First-principles data

HSE06 run on Ti3Nb2Ru5 [P4/mmm], (101) surface, 9.0 Å film finished: computed E_gap = 0.00 eV
HSEsol run on GaNbO4 [I41md] finished: computed E_gap = 3.42 eV
optB88-vdW run on WAl, (001)-oriented film, ≈12-Å-thick layer, film plane {100} in the underlying cubic frame, outermost Al exchanged for Cu finished: computed E_gap = 0.00 eV
HSE06+D3 run on BSe [Fmm2], isolated sheet, 2 layers thick (remark: doubtful: the cell may not be fully relaxed) finished: computed E_gap = 3.19 eV
HSE06 run on (10-10) Ni2AgIn surface [P-3m1], film 14.6 angstroms in thickness finished: computed E_gap = 0.00 eV
PBEsol run on PtSTe [P21/m] finished: computed E_gap = 0.00 eV
r2SCAN+D3(BJ)-ATM run on (100) FrVTe2 surface [C2/c], film 11.3 angstroms in thickness finished: computed E_gap = 0.00 eV
WC run on (010) TiW2AgAl5 surface [Fmm2], film 20.2 angstroms in thickness finished: computed E_gap = 0.00 eV